crystal & space group & case & method & remark & result & lab value \\
\hline
HfBaSe$_3$ (101) surface & Pnma & - & r2SCAN+rVV10 & - & ionization potential 5.2 eV & - \\
SrO & P6$_3$/mmc & no spin & r2SCAN & - & computed band gap E$_g$ 3.0 eV & SrO (Fm-3m): band gap 5.8 eV \\
CrCl$_2$ & Cmc2$_1$ & - & r2SCAN+rVV10 & - & density 3.03 g/cc; cohesive energy (E$_{coh}$) 3.57 eV/atom & CrCl2 (Pnnm): density 2878 kg/m³, or 2.878 g/cm³ (298 K), cohesive energy 3.58 eV per atom (heats of formation) \\
ordered Sn$_{0.5}$Ge$_{0.5}$ & C2/m & - & r2SCAN & - & total magnetic moment per atom 0.0 μ_B/atom & - \\
AlTaO4 & I41md & - & HSE06 & - & E$_f$ -3.0 eV/atom & - \\
Cr3CoNiGeC & F-43m & (110) surface & r2SCAN & - & E$_{surf}$ 2.3 J/m2 & - \\
Si$_2$Se$_3$ & P$\bar{1}$ & - & r2SCAN+rVV10 & - & E$_f$ -0.4 eV/atom & - \\
Mo$_4$Mg$_{15}$O$_{21}$ & C2/m & - & r2SCAN+U & - & shear modulus of elasticity 115 GPa; Young's modulus 279 GPa & - \\
ZrOSe & P2$_1$3 & - & r2SCAN+rVV10 & - & density 6.25 g/cc; E$_{hull}$ (compound itself excluded from the hull) 15 meV atom⁻¹; cohesive energy (E$_{coh}$) 6.51 eV/atom & - \\
NbCrSn4 & F222 & (010) surface & PBEsol & - & workfunction 4.2 eV & - \\
Ga$_2$AgAs & C2 & - & r2SCAN+rVV10 & - & total magnetic moment per atom 0.0 μ_B/atom & - \\
Mn3Cu & Pm-3m & - & r2SCAN & - & shear modulus of elasticity 48 GPa; Young's modulus 122 GPa & - \\
WTi$_2$N$_2$ & P4/nmm & - & r2SCAN & - & V/N 11 Å^3/atom & - \\
Au$_4$Cu$_2$La & Cmcm & - & r2SCAN & - & E$_f$ -0.4 eV/atom & - \\
ZrSr$_2$Se$_4$ & P2/c & - & r2SCAN & - & density 4.81 g/cc; E$_{hull}$ (compound itself excluded from the hull) 35 meV atom⁻¹; cohesive energy (E$_{coh}$) 4.77 eV/atom & - \\
ZrZnN$_2$ (320) surface & Pna2$_1$ & - & r2SCAN & may be polar & E$_{surf}$ 1.7 J/m2 & - \\
Mn$_3$B & I$\bar{4}$ & - & r2SCAN & the magnetic order is undecided & maximum local magnetic moment 2.87 Bohr magnetons; magnetization 0.00 T; modulus of the electron spin polarization P(E$_F$) 0.00 % & - \\
Fe$_6$NaP$_4$ & P$\bar{6}$m2 & - & r2SCAN & - & V/N 12 Å^3/atom & - \\
SnCo$_2$NiO$_6$ & Pc & - & r2SCAN+U+rVV10 & - & E$_f$ -1.3 eV/atom & - \\
TaMn2 & P63/mmc & - & PBEsol+DMFT at 600 K with a fixed double counting & - & magnetic-ion character at the poorer band edge in DMFT, set to 0 if gapless or if a wide band determines the gap 0.00 % & - \\
AlBrF$_4$ & P2$_1$/c & - & r2SCAN & - & total magnetic moment per atom 0.0 μ_B/atom & - \\
KAl2TaO6 & C2/m & - & r2SCAN & - & total magnetic moment per atom 0.0 μ_B/atom & - \\
VTi$_2$MgN$_4$ & I$\bar{4}$m2 & - & PBEsol & - & total magnetic moment per atom 0.0 μ_B/atom & - \\
Y3GaO6 & P-1 & - & r2SCAN+U & - & V/N 13 Å^3/atom & - \\